Calculated properties

According to anisotropic Eliashberg theory in PBEsol, tetragonal Mo5Si3 (I4/mcm) has a critical temperature within the anisotropic Migdal–Eliashberg formalism of 1.8 K.

At the anisotropic Eliashberg theory in PBEsol level, Li₃Nb₇Pd₂ (No. 123) shows a critical temperature within the anisotropic Migdal–Eliashberg formalism of 3.8 K.

At the anisotropic Eliashberg theory in PBEsol level, Hf3Ti2TaN6 (Cm) (remark: relaxed again into space group C2/m) shows a critical temperature within the anisotropic Migdal–Eliashberg formalism of 16.5 K.

According to anisotropic Eliashberg theory in PBEsol, TiVC₂ (No. 59) has a critical temperature within the anisotropic Migdal–Eliashberg formalism of 7.8 K.

According to anisotropic Eliashberg theory in PBEsol, MgNbB₄ (No. 191) has a critical temperature within the anisotropic Migdal–Eliashberg formalism of 3.4 K.

Experiment gives La3S4 (I-43d) a superconducting temperature of 8.3 K (single crystal, ambient pressure, sample with steepest pressure dependence). At the anisotropic Eliashberg theory in PBEsol level, Th3P4-type La₃S₄ shows a critical temperature within the anisotropic Migdal–Eliashberg formalism of 13.7 K.

At the anisotropic Eliashberg theory in PBEsol level, Sc₃BN (No. 166) shows a critical temperature within the anisotropic Migdal–Eliashberg formalism of 0.0 K.

According to anisotropic Eliashberg theory in PBEsol, TiMoC₂ (No. 141) has a critical temperature within the anisotropic Migdal–Eliashberg formalism of 19.9 K.

At the anisotropic Eliashberg theory in PBEsol level, TiVAl₄B₁₂ (No. 183) shows a critical temperature within the anisotropic Migdal–Eliashberg formalism of 3.7 K.

According to anisotropic Eliashberg theory in PBEsol, Ti₃VMoC₅ (No. 160) has a critical temperature within the anisotropic Migdal–Eliashberg formalism of 4.3 K.